First-principles data

H-covered Si(001)-2×1, strained by −1.5% in its plane, reaction Ge2H6(g) + H* → GeH3* + GeH4(g) (exchange with a surface group; the molecule's Ge atom gives one of its own H atoms to the leaving group, and takes the surface's) at a surface Si atom, 2.29 nm² cell by r²SCAN+rVV10 (remark: not checked against measurements) -> energy barrier measured from the adsorbed state 1.75 eV, ΔETS with reactants at infinite separation as reference 1.43 eV, reverse reaction barrier relative to the adsorbed product state 1.72 eV, Ea,overall incl. desorption (largest energy increase from any state to a later one) 1.75 eV
pristine TiN(100), reaction BuNH2 → C4H10N* + H* (by C-H scission, on the surface's metal atoms; BuNH2 = butylamine), 1.16 nm² cell by r²SCAN+rVV10 (remark: this method missed its lab check on barriers) -> reaction barrier from the adsorbed state 1.76 eV, ΔE‡ relative to the separated reactants 0.42 eV
Si0.5Ge0.5(100)-(2×1), with one Cl on each dimer atom, reaction SiH4 → SiH3* + H* (opening one of the surface's Si-Ge bonds), 1.22 nm² cell by r²SCAN+rVV10 (remark: this method missed its lab check on barriers; one random arrangement of the alloy) -> reaction barrier from the adsorbed state 1.92 eV, ΔE‡ relative to the separated reactants 1.78 eV
a-SiO2 with 4.1 F atoms/nm², etch step (*O)2SiF2 + CF2(g) → (*O)SiF2-CF2-*O (CF2 inserting into the Si-O back bond), at a site with one Si that starts bonded to F at 1.56, F at 1.58, O at 1.60 and O at 1.61 Å, whose 1.61 Å bond breaks, 1.45 nm² cell by HSE06-D3(BJ)//r²SCAN+rVV10 with a ωB97M-V cluster correction (remark: r2SCAN+rVV10 missed its lab check on barriers; one patch of a glass that a learned potential made; one site of one small amorphous model; the surface is metastable, as it has a lower form) -> activation energy Ea with respect to the adsorbed reactant state 0.78 eV, saddle-point energy relative to the separated-reactant asymptote 0.57 eV, back-reaction barrier 1.03 eV, overall energy barrier (largest rise from any state to a later one) 0.78 eV
otherwise H-passivated 4H-SiC(000-1) surface with bilayer-high steps, reaction CH3* → CH2* + H* (decomposition of an adsorbed fragment; the group's H moves to a surface Si atom that is two bonds from its site) at two neighbouring atoms of a step's edge (Si-CH3 and bare Si), 2.62 nm² cell by HSE06-D3(BJ)//r²SCAN+rVV10 (remark: r2SCAN+rVV10 missed its lab check on barriers) -> activation energy 1.43 eV, reverse barrier height Eb,rev 0.93 eV
bare platinum(111), reaction Ru(dmbd)(CO)3 → Ru(dmbd)(CO)2* + CO* (Ru(dmbd)(CO)3 = tricarbonyl(2,3-dimethylbutadiene)ruthenium), 1.07 nm² cell by r²SCAN+rVV10 (remark: this method missed its lab check on barriers; its electronic state is in doubt; the adsorbed molecule has a nearly broken bond) -> reaction barrier from the adsorbed state 0.11 eV
Cu2O(100) with 5.6 bridging OH per nm² (a model of copper's native oxide), reaction O-H* + Mo(NtBu)2(NMe2)2 → O-Mo(NtBu)(NHtBu)(NMe2)2* (Mo(NtBu)2(NMe2)2 = bis(tert-butylimido)bis(dimethylamido)molybdenum), 1.43 nm² cell by HSE06-D3(BJ)//r²SCAN+rVV10 (remark: r2SCAN+rVV10 missed its lab check on barriers; a higher saddle may lie on the way; an unconfirmed saddle) -> reaction barrier from the adsorbed state 1.01 eV, ΔE‡ relative to the separated reactants -0.44 eV
hydroxylated monoclinic HfO2(001) with 7.6 bridging OH/nm², reaction O-Hf(NMe2)3* + H2O → O-Hf(NMe2)2(OH)* + HNMe2 (co-reactant's ligand exchange; following O-H* + Hf(NMe2)4 → O-Hf(NMe2)3* + HNMe2; the grafted Hf is bonded to two O and one OH of the surface), 1.06 nm² cell by r²SCAN+rVV10 (remark: this method missed its lab check on barriers) -> Ea from an intermediate 0.23 eV, ΔETS with reactants at infinite separation as reference -1.01 eV, reverse barrier from an intermediate 0.41 eV, Ea,overall incl. desorption (largest energy increase from any state to a later one) 1.04 eV
amorphous Ta2O5 surface with an OH density of 4.7 nm⁻², reaction O-H* + Ru(acac)3 → O-Ru(acac)2* + Hacac (Ru(acac)3 = tris(acetylacetonato)ruthenium), 1.27 nm² cell by HSE06-D3(BJ)//r²SCAN+rVV10 (remark: r2SCAN+rVV10 missed its lab check on barriers; crowded by its periodic images; one patch of a glass that a learned potential made; the slab has a lower form) -> reaction barrier from the adsorbed state 1.78 eV, ΔE‡ relative to the separated reactants -0.32 eV
amorphous Si3N4 with 4.3 NH2 and 4.3 NH per nm², reaction [C5H7O2]* + Mo(PhEt)2 → [C5H7O2]Mo(PhEt)* + PhEt (Mo(PhEt)2 = bis(ethylbenzene)molybdenum) at a full inhibitor layer of acetylacetone (enol) (bound by Hacac + NH2* → C5H7O2* + NH3; 3.4 per nm²), less one molecule per cell,, 1.16 nm² cell by HSE06-D3(BJ)//r²SCAN+rVV10 (remark: not checked against measurements; crowded by its periodic images; from a constrained structure, not a true saddle; its edge-sharing tetrahedra may be unusually reactive; one patch of a glass that a learned potential made; the slab has a lower form; the top may be a constrained point on the way into the layer) -> reaction barrier from the adsorbed state 1.64 eV
amorphous InGaZnO4 surface with an OH density of 6.9 nm⁻², reaction O-H* + O-AlMe(OiPr)* → (O)2Al(OiPr)* + CH4 (later ligand exchange; following O-H* + AlMe2(OiPr) → O-AlMe(OiPr)* + CH4; the grafted Al is bonded to two O of the surface), 1.16 nm² cell by r²SCAN+rVV10 (remark: this method missed its lab check on barriers; one patch of a glass that a learned potential made) -> activation energy 2.15 eV, reverse barrier from an intermediate 1.95 eV
amorphous TiO2 surface with an OH density of 4.1 nm⁻², reaction Hf(NMe2)4 → Hf(NMe2)3* + NMe2* (Hf(NMe2)4 = tetrakis(dimethylamido)hafnium), 1.46 nm² cell by HSE06-D3(BJ)//r²SCAN+rVV10 (remark: r2SCAN+rVV10 missed its lab check on barriers; one patch of a glass that a learned potential made) -> reaction barrier from the adsorbed state 1.01 eV, ΔE‡ relative to the separated reactants -1.48 eV